Simulation summary

Crystal, Theory, Remark, Dissociation barrier of adsorbed H2S (r2SCAN) [eV], Transition-state energy ETS for dissociative adsorption of H2S (r²SCAN) [eV]
L10 NiPt(101) surface, DFT (r2SCAN), "on (101), S next to Ni, H to Pt", 0.09, -0.482